Calculated properties

Compound; Symmetry; Case; Functional; Surface energy [J/m²]
HgCd2F6; P-3m1; (0001) surface; r2SCAN+rVV10; 0.55